Simulation summary

| Crystal | Case | Functional | Remark | ¹⁷O quadrupole coupling constant (C_Q) [MHz] |
|---|---|---|---|---|
| a-InGaZnO4 (low density, 4.75 g/cc) | O atom (bonded to 3 In and 1 Ga; 2.89 Å from the defect) at interstitial H (charge +1; as a hydroxyl; nearest metals Zn at 2.5 Å, In at 2.6 Å, Ga at 2.6 Å, Zn at 2.6 Å and Zn at 2.8 Å) | HSE06 on r2SCAN geometries | such values missed their lab check; a learned potential made the glass; includes a lasting rearrangement of the glass | 1.10 |